DFT results

With r2SCAN, we obtain for Co2Ta2GeSi in #115 a compression modulus of 212 GPa.
Calculations on Ag3Sc in #139 with r2SCAN yield a theoretical energy gap of 0.0 eV.